| Crystal | Functional | Remark | Thermodynamic threshold (T = 0 K) [eV] |
|---|---|---|---|
| dissociative attachment (e + SiF → Si + F⁻, gas phase) | ωB97M-V//ωB97X-D3(BJ) | not checked against measurements | 2.80 |
| gas-phase dissociative electron attachment e⁻ + InMe(OMe)2 → InMe(OMe)⁻ + OCH3 | CCSD(T)//ωB97X-D3(BJ) | not checked against measurements | 1.41 |